DFT results

LAK on r2SCAN geometries predicts that an O atom (bonded to 2 In and 2 Zn; 3.86 Å from the defect) at an O vacancy (charge 0; the missing O was bonded to 4 Zn; nearest metals Zn at 1.7 Å, Zn at 1.9 Å, Zn at 1.9 Å, Zn at 3.0 Å and In at 3.4 Å) in non-crystalline In–Ga–Zn oxide with [In]:[Ga]:[Zn] = 1:1:4 (remark: such values missed their lab check; a learned potential made the glass) has a C_Q(¹⁷O) of -2.61 MHz. HSE06 gives an O vacancy holding two H in amorphous In-Ga-Zn oxide (In:Ga:Zn = 10:1:1) (average over sites) (remark: a learned potential made the glass; not checked against measurements; in r2SCAN it would probably ionise first at some sites) an easiest single-hop barrier for hydrogen migration among the metal cations, charge state 0 of 0.96 eV. PBE0-D3(BJ)//ωB97X-D3(BJ) predicts that the gas-phase dissociation TaF4(OiPr) → TaF4 + OiPr (remark: not checked against measurements) has a bond dissociation energy D_0 of 4.60 eV. PBE0-D3(BJ) gives the gas-phase reaction InH2(iPr) → InH3 + propene an imaginary frequency of the transition state (absolute value) of 950 cm⁻¹, a C···H separation in the TS structure for the bond undergoing scission of 1.655 Å, an In···C separation in the TS structure for the bond undergoing scission of 2.377 Å and a r‡(In···H), forming of 1.864 Å. r2SCAN + Landauer transport gives the extrinsic stacking fault on (1 1 1) with displacement vector 1/6[1 1 -2] on each of two planes in fcc Au (remark: this method missed its lab check) a RA product of 0.0406 fΩ m², an average reflection probability R of 3.31 % and a Landauer conductance per unit area of 0.8160 ×10¹⁵ S/m². RPBE on rescaled r2SCAN geometries gives the V_N–H complex in TiN in Fm-3m (H adjacent to 6 Ti) (remark: not checked against measurements) a binding energy of interstitial hydrogen to the vacancy excluding ZPE (positive for attraction) of 2.66 eV and a zero-point-corrected vacancy binding energy E_bind of interstitial H (ZPE from r2SCAN, positive when binding is favorable) of 2.74 eV. ωB97M-V//ωB97X-D3(BJ) gives the metathesis reaction Ga(CH3)3 + AlH3 → GaH(CH3)2 + AlH2(CH3) in the gas phase (remark: not checked against measurements) a ΔHr(T = 298 K) of -12.8 kJ mol⁻¹, a Gibbs free energy of reaction at 100 °C and 1 bar of -21.9 kJ mol⁻¹, a Gibbs free energy of reaction at 200 °C and 1 bar of -24.4 kJ mol⁻¹, a Gibbs free energy of reaction at 300 °C and 1 bar of -26.9 kJ mol⁻¹ and a Gibbs free energy of reaction at 400 °C and 1 bar of -29.4 kJ mol⁻¹. PBEsol ΔSCF on r2SCAN+rVV10 geometries gives a surface O atom (bonded to 2 Al, and to Si of the adsorbate; 0.3 Å above the adsorbate-free surface's top heavy atom) beside intact adsorbed SiH2(NHtBu)2 on Al2O3(0001) (α phase, clean surface) (surface coverage 0.73 nm⁻²) (remark: its lab check passed, but had no case like this; partly dissociated, with a bond stretched by over 18%; a bond of the surface opens) an O 1s core-level binding energy (CLBE, from the surface's pre-adsorption vacuum level, aligned to one measured peak) of 536.77 eV and an oxygen 1s core-electron binding energy shift (ΔCEBE) from the same level in the substrate of 1.31 eV. HSE06 ΔSCF on r2SCAN+rVV10 geometries gives a C atom (in C5H9O2; bonded to 2 O and C) of reacted tBuCOOH (split into C5H9O2 (on Zr) and H (on O)) on hydroxylated monoclinic ZrO2(-111), with 4.5 bridging OH per nm² (coverage 0.75 per nm²) (remark: its lab check passed, but had no case like this; other products may be lower; less sure, as electrons probably drifted into a level that the hole pulls down) a C 1s core-level binding energy (CLBE, from the surface's pre-adsorption vacuum level, aligned to one measured peak) of 293.38 eV. r2SCAN on r2SCAN+rVV10 geometries gives a W atom (bonded to 6 C, and to 3 Ru of the surface) of intact adsorbed W(CO)6 on Ru(0001) surface with a 1/4 ML p(2×2) oxygen adlayer in hcp hollow sites (surface coverage 0.99 nm⁻²) (remark: at best metastable, as a reacted form is lower) a ground-state partial charge on W from Bader analysis of 1.58 e, a Bader atomic charge q(W) in the core-hole final state, hole charge counted of 1.24 e and a Bader electrons gained by the adsorbate upon core-hole creation (overestimates the charge transfer) of 0.97. HSE06 gives a complex of a Si vacancy and an As dopant on a Si site (V_{Si}–As_{Si}) in 4H-SiC (kk configuration on the Si sublattice in 4H, -2 charge state, total spin 1/2, near-C1 symmetry) a sum of As atomic spin populations of 0.00 electrons, a sum of C atomic spin populations of 0.96 electrons and a sum of Si atomic spin populations of 0.04 electrons. rev-vdW-DF2 gives the reaction MoCp(CO)2(NO)(g) + 3/4 chd(g) → Mo(s) + 3/4 C6H6(g) + CpH(g) + 3/2 CO2(g) + 1/2 HCN(g) + 1/4 N2(g) (chd: 1,3-cyclohexadiene) (remark: this method missed its lab check, putting depositions too far uphill) a reaction energy (electronic) of -0.92 eV, a Gibbs free energy of reaction at 200 °C and 1 bar partial pressure of each gas of -2.40 eV, a Gibbs free energy of reaction at 300 °C and 1 bar partial pressure of each gas of -2.69 eV and a Gibbs free energy of reaction at 400 °C and 1 bar partial pressure of each gas of -2.98 eV. DD-PBE0 gives a substitutional fluorine impurity (F_O) in an amorphous oxide of Ga and Zn in the atomic ratio 1:5 (original O-site coordination: 1 Ga + 3 Zn at 1.82, 1.96, 2.02 and 2.38 Å, respectively) (remark: a learned potential made the glass; not checked against measurements; one site in one model) a ΔE for filling V_O with ½F2 (q = 0 → +1, EF = E_CBM, negative if favorable) of -3.37 eV and a ΔE for filling V_O with ½F2 (q = +2 → +1, EF = E_CBM, negative if favorable) of -5.77 eV. r2SCAN+rVV10 gives an inhibitor layer of iodoethane (bound by EtI → C2H5* + I*) on non-crystalline HfO2 with 6.7 surface OH groups per square nanometer (supercell area 1.19 nm², surface density 0.8 molecules per nm²) (remark: one patch of a glass that a learned potential made) a mean C–O bond distance between adsorbate and surface of 1.45 Å, a mean qB of the largest adsorbed fragment of each molecule of 0.56 e and a change in cell dipole moment relative to the uninhibited surface, positive with the positive end outward of -0.38 e Å. r2SCAN+rVV10 predicts that the reaction Si-C + H2O → Si-OH + H-C of one molecule with one Si-C bond in hydrogenated amorphous silicon carbonitride (SiCN:H) with 39% H (modelled as Si36N22C28H54) (at one 1.89 Å bond picked for a low product, with the attacked Si bonded to 1 H, 1 N and 2 C, and the leaving C to 1 H and 3 Si at angles of 90°, 110° and 146° to the bond) (remark: barely checked against measurements; the glass is a bond-switching model; probably about 0.2 eV too low, to judge by coupled cluster on molecules) has a transition-state energy relative to the gas-phase molecule and pristine glass of 1.35 eV and a transition-state energy above the molecule's lowest state beside the bond of 1.77 eV. r2SCAN molecular dynamics predicts that the recoil ejection of Cl from the surface of (2×1)-reconstructed Si(100) surface with each dimer bearing one H and one OH, the latter always on the same side of the row, and then 2.5 × 10¹⁴ cm⁻² of Cl put in place of OH (5.048 eV Cl recoil perpendicular to and away from the surface, site 0.16 Å below the outermost atom, 1 Cl–Si surface bond, cell area 1.18 nm², 0 K, one run) has a restoring force F acting on the recoiling Cl atom at 10.3 fs of 2.61 eV/Å, a restoring force F acting on the recoiling Cl atom at 22.3 fs of 2.31 eV/Å, a restoring force F acting on the recoiling Cl atom at 35.8 fs of 1.84 eV/Å, a restoring force F acting on the recoiling Cl atom at 55.3 fs of 1.07 eV/Å and a restoring force F acting on the recoiling Cl atom at 77.8 fs of 0.43 eV/Å.